Simulation summary

Calculations on a vacancy of Ga next to a vacancy of P in zinc-blende GaP (F-43m) (charge -3, spin 1/2, about Cs symmetry, nucleus: P with 4 Ga at 2.36 to 2.37 Å, 6.03 Å from the atom with the most spin, mean of 2 alike) with DD-PBE0 on HSE06 geometries (remark: the isotropic part lacks core polarization) yield a ³¹P Fermi contact hyperfine constant of 66.8 MHz and a dipolar ³¹P hyperfine coupling T (A∥ = A_iso + 2T) of 4.59 MHz.
Calculations on the P_Si defect in beta-trisilicon tetranitride (charge -2, spin 1/2, about C1 symmetry, nucleus: P with 2 N at 1.73 to 1.76 Å, part of the defect and with the most spin) with DD-PBE0 on HSE06 geometries (remark: this charge is never the stable one; the isotropic part lacks core polarization) yield a ³¹P Fermi contact hyperfine constant of 327 MHz and a dipolar ³¹P hyperfine coupling T (A∥ = A_iso + 2T) of 261 MHz.
Calculations on C_Si–P_Si in alpha-quartz silicon dioxide (charge 0, spin 1/2, about C1 symmetry, nucleus: P with 4 O at 1.45 to 1.58 Å, part of the defect, 4.01 Å from the atom with the most spin) with r2SCAN on HSE06 geometries (remark: this charge is never the stable one; the isotropic part lacks core polarization) yield a ³¹P Fermi contact hyperfine constant of 1.82 MHz and a dipolar ³¹P hyperfine coupling T (A∥ = A_iso + 2T) of 0.41 MHz.
With PBEsol on HSE06 geometries, we obtain for the P_Si defect in hafnon (hafnium orthosilicate) (charge -2, spin 1/2, about C1 symmetry, nucleus: P with 3 O at 1.66 to 1.80 Å and 1 Si at 2.44 Å, part of the defect and with the most spin) (remark: this charge is never the stable one; the isotropic part lacks core polarization; in a test radical the isotropic part was over 25% off the all-electron value) a ³¹P Fermi contact hyperfine constant of 1660 MHz and a dipolar ³¹P hyperfine coupling T (A∥ = A_iso + 2T) of 167 MHz.
Calculations on P on Si's site next to interstitial O in 4H-SiC (P63mc) (4H polytype, charge 0, spin 1/2, on the hexagonal site of Si, about Cs symmetry, nucleus: P with 1 O at 1.59 Å and 3 C at 1.81 to 1.83 Å, part of the defect and with the most spin) with PBEsol on HSE06 geometries (remark: this charge is never the stable one; the isotropic part lacks core polarization; in a test radical the isotropic part was over 25% off the all-electron value) yield a ³¹P Fermi contact hyperfine constant of 449 MHz and a dipolar ³¹P hyperfine coupling T (A∥ = A_iso + 2T) of 74.4 MHz.
With r2SCAN on HSE06 geometries, we obtain for the Inᵢ defect in cubic indium(III) phosphide (#216) (charge +2, spin 1/2, about Td symmetry, nucleus: P with 5 In at 2.62 to 2.69 Å, 2.62 Å from the atom with the most spin, mean of 4 alike) (remark: the isotropic part lacks core polarization) a ³¹P Fermi contact hyperfine constant of 163 MHz and a dipolar ³¹P hyperfine coupling T (A∥ = A_iso + 2T) of 8.92 MHz.
With PBEsol on HSE06 geometries, we obtain for the P_O defect in monoclinic gallia (charge 0, spin 1/2, on the O site with 3 Ga at a mean 1.91 Å, about Cs symmetry, nucleus: P with 3 Ga at 2.20 to 2.28 Å, part of the defect and with the most spin) (remark: this charge is never the stable one; the isotropic part lacks core polarization; in a test radical the isotropic part was over 25% off the all-electron value) a ³¹P Fermi contact hyperfine constant of 344 MHz and a dipolar ³¹P hyperfine coupling T (A∥ = A_iso + 2T) of 224 MHz.
With HSE06, we obtain for the P_O defect in zincite (zinc(II) oxide) (charge 0, spin 1/2, about C1 symmetry, nucleus: P with 4 Zn at 2.26 to 2.29 Å, part of the defect and with the most spin) (remark: the isotropic part lacks core polarization) a ³¹P Fermi contact hyperfine constant of 21.0 MHz and a dipolar ³¹P hyperfine coupling T (A∥ = A_iso + 2T) of 216 MHz.
Calculations on P on O's site in α-Al2O3 (R-3c) (charge 0, spin 1/2, about C2 symmetry, nucleus: P with 4 Al at 2.12 to 2.24 Å, part of the defect and with the most spin) with HSE06 (remark: the isotropic part lacks core polarization) yield a ³¹P Fermi contact hyperfine constant of 102 MHz and a dipolar ³¹P hyperfine coupling T (A∥ = A_iso + 2T) of 269 MHz.
With r2SCAN on HSE06 geometries, we obtain for the P_O defect in rock-salt magnesia (charge +1, spin 1, about D3d symmetry, nucleus: P with 6 Mg at 2.35 Å, part of the defect and with the most spin) (remark: the isotropic part lacks core polarization) a ³¹P Fermi contact hyperfine constant of 67.8 MHz and a dipolar ³¹P hyperfine coupling T (A∥ = A_iso + 2T) of -127 MHz.
Calculations on P on O's site in monoclinic HfO2 (P21/c) (charge +2, spin 1/2, on the O site with 3 Hf at a mean 2.08 Å, about C1 symmetry, nucleus: P with 1 O at 1.69 Å and 3 Hf at 2.50 to 2.82 Å, part of the defect and with the most spin) with DD-PBE0 on HSE06 geometries (remark: this charge is never the stable one; the isotropic part lacks core polarization) yield a ³¹P Fermi contact hyperfine constant of 222 MHz and a dipolar ³¹P hyperfine coupling T (A∥ = A_iso + 2T) of 228 MHz.
Calculations on P_Ge–V_Si in zinc-blende SiGe (#216) (an ordered alloy, charge 0, spin 1/2, about Cs symmetry, nucleus: P with 3 Si at 2.30 Å, part of the defect, 3.86 Å from the atom with the most spin) with PBEsol on HSE06 geometries (remark: the isotropic part lacks core polarization; in a test radical the isotropic part was over 25% off the all-electron value) yield a ³¹P Fermi contact hyperfine constant of 14.8 MHz and a dipolar ³¹P hyperfine coupling T (A∥ = A_iso + 2T) of 2.09 MHz.
With DD-PBE0 on HSE06 geometries, we obtain for P on N's site in wurtzite AlN (P63mc) (charge +1, spin 1/2, about C3v symmetry, nucleus: P with 4 Al at 2.22 to 2.42 Å, part of the defect and with the most spin) (remark: the isotropic part lacks core polarization) a ³¹P Fermi contact hyperfine constant of 35.0 MHz and a dipolar ³¹P hyperfine coupling T (A∥ = A_iso + 2T) of 208 MHz.
Calculations on P_N–V_N in hexagonal gallium(III) nitride (charge 0, spin 1/2, about Cs symmetry, nucleus: P with 4 Ga at 2.21 to 2.26 Å, part of the defect, 3.57 Å from the atom with the most spin) with HSE06 (remark: the isotropic part lacks core polarization) yield a ³¹P Fermi contact hyperfine constant of -21.1 MHz and a dipolar ³¹P hyperfine coupling T (A∥ = A_iso + 2T) of -1.55 MHz.